VFe2Pb3 in Cmmm was studied in GAM, where its magnetic moment per atom equals 1.1 Bohr magnetons per atom.